[PBEsol on HSE06 geometries] diamond-cubic germanium, germanium vacancy, at the measured lattice, charge -1, spin 1/2, about Cs symmetry, nucleus: Ge with 3 Ge at 2.48 to 2.57 Å, 3.49 Å from the atom with the most spin, mean of 2 alike (remark: probably depends on the cell's size; sensitive to the k-mesh; the isotropic part lacks core polarization): isotropic component of the germanium-73 hyperfine tensor = -17.1 MHz, anisotropic ⁷³Ge hyperfine coupling constant b (A∥ = a + 2b) = -1.24 MHz
[PBEsol on HSE06 geometries] rutile GeO2 (space group P42/mnm), F on O's site next to a vacancy of Ge, charge -2, spin 1/2, about Cs symmetry, nucleus: Ge with 6 O at 1.86 to 1.91 Å, 1.91 Å from the atom with the most spin (remark: the isotropic part lacks core polarization): isotropic component of the germanium-73 hyperfine tensor = 11.1 MHz, anisotropic ⁷³Ge hyperfine coupling constant b (A∥ = a + 2b) = 0.19 MHz